Computed values

cristobalite-like GeSe2 (I-42d), substitutional Li impurity at the Ge site by r2SCAN+rVV10 (remark: this charge state isn't settled) => nearest-neighbor Li-Se distance (charge state 0) 2.50 Å, Li displacement from the ideal lattice site, charge state 0 2.12 Å, nearest-neighbor Li-Se distance (charge state -1) 2.42 Å, Li displacement from the ideal lattice site, charge state -1 1.80 Å, nearest-neighbor Li-Se distance (charge state -3) 2.49 Å, Li displacement from the ideal lattice site, charge state -3 0.03 Å